First-principles data

According to Boltzmann equation in PET-MAD (on a structure that the potential relaxed and DFT didn't), Mg₄PtO₆ (space group C2/m) (temperature: 300, grain: 20) has a mean lattice thermal conductivity at 300 K by the Boltzmann equation in a learned potential of 10.40 W/(m K), a lattice thermal conductivity in its best direction at 300 K by the Boltzmann equation in a learned potential of 12.10 W/(m K), a lattice thermal conductivity in its worst direction at 300 K by the Boltzmann equation in a learned potential of 8.90 W/(m K), a ratio of the best direction's lattice thermal conductivity to the worst's at 300 K by the Boltzmann equation in a learned potential of 1.36, a mean lattice thermal conductivity with one isotope of each element at 300 K by the Boltzmann equation in a learned potential of 10.60 W/(m K) and a mean width of the phonons, as a share of their frequency, at 300 K by the Boltzmann equation in a learned potential of 1.6 %.
According to r²SCAN, TlPt₂S₃ (space group P-3m1) (remark: without LO-TO splitting) has a highest zone-center phonon frequency of 352 cm-1.